Q: What does r²SCAN give for Ag<sub>3</sub>Sc<sub>2</sub>GeSe<sub>6</sub> (C2/m)?
A: The interband ε<sub>2</sub> at 3 eV is 10 and the interband ε<sub>2</sub> at 5 eV is 9.5.

Q: What does r²SCAN give for Pb2PdUS5 (Cmc21)?
A: The E<sub>f</sub> is -0.91 eV atom⁻¹.